Computed values

compound; system; method; remark; initial-state chemical shift of the Zn 1s binding energy from its mean in the defect-free film [eV]; initial-state Zn 1s core-level binding energy shift relative to the same atom in the defect-free structure [eV]
a-InGaZnO₄ obtained at a quenching rate of 3 K ps⁻¹; "Zn atom (bonded to 4 O; 2.78 Å from the defect) at an O vacancy holding one H (charge -1; as H on metal; the missing O was bonded to 1 Ga and 3 Zn; nearest metals Zn at 2.0 Å, Ga at 2.0 Å, In at 2.1 Å, Zn at 2.8 Å and Ga at 2.9 Å)"; r2SCAN; "not checked against measurements; a learned potential made the glass; metals trap two of the electrons, and in HSE06 such forms are almost never as stable as charge +1; without the cell's charged background, about 0.2 eV higher per unit of positive charge; with the core hole its sign may differ"; 0.56; 0.37